Calculated properties

Within PET-OMat-S (machine-learned potential), bismuth antimonide (R3m) is found to have a heat of formation of 0.0 eV per atom. TiWO4 (I-4m2) (under biaxial strain of -1.5% in the (001) plane) was studied in PET-MAD-S 1.6 (machine-learned potential), where its volume per atom equals 11 A^3/atom. ZnGa2PbO6 (P-6m2) was studied in PBE (remark: doubtful), where its density of states within about 0.2 eV of the Fermi energy equals 0.190 states/eV per atom. TaTi2C3 (Immm) (under +2.25% shear between [001] and [100]) was studied in PBE, where its average nearest-neighbor distance equals 2.157 Å, its min. Ti–1NN distance equals 2.146 Å and its largest Ti–ligand distance in the first coordination shell equals 2.225 Å. Sn4C9Si3 (P3m1) was studied in BLYP, where its density of states within about 0.4 eV of the Fermi energy equals 0.158 states/eV per atom. MoSn3S8 (R-3m) (under biaxial strain of -1.2% in the (0001) plane) was studied in r2SCAN, where its strain perpendicular to the (0001) plane equals 0.443 %. Within LDA (VWN), MnFeNi2 (Pmmm) ((001)-plane biaxial strain: +2%, cell clamped out of plane) is found to have a calculated energy gap of 0.0 eV. Within PBEsol, a sheet of W2Se3Te (remark: doubtful) is found to have an IP of 5.2 eV. Within PBE, TlGaSeTe (Fmmm) is found to have an electron band mass of 0.44 m₀. Y2Si3O9 (P63/mcm) (on the lattice of La2Si3O9) was studied in HSE06@PBE, where its calculated min. direct gap equals 6.311 eV. BePb2S2Se (P3m1) was studied in PBEsol, where its electron band mass equals 0.53 m₀. KO3Br (R3m) (under biaxial strain of -3% in the (0001) plane) was studied in PBE+D3, where its m_h* (harmonic average over directions) equals 1.301 m₀, its E(ε) − E(0) equals 5.089 meV per atom and its avg. in-plane stress (+ = tension) equals -1.508 GPa. platinum monogermanide (P213) was studied in PBEsol, where its lowest ω_opt(Γ) (< 0 if imaginary) equals 41.96 cm⁻¹. Within PBEsol, CdMgTe2 (P3m1) is found to have a lowest ω_opt(Γ) (< 0 if imaginary) of 31.48 cm⁻¹. In2PAs (R3m) was studied in GFN1-xTB (tight binding) (remark: without LO-TO splitting), where its highest Γ-point phonon frequency equals 340 cm⁻¹. Within PBEsol, NiTi2 (Fm-3m) is found to have a bulk modulus of 129 GPa.